Computed values

Calculations on Sc on Al's site next to a vacancy of N in wurtzite AlN in P63mc (charge -2, spin 1/2, about C1 symmetry, nucleus: N with 4 Al at 1.86 to 1.97 Å, 3.53 Å from the atom with the most spin) with PBEsol on HSE06 geometries (remark: the sign means little, as η is near 1) yield a ¹⁴N quadrupole coupling constant e²qQ/h of -0.24 MHz.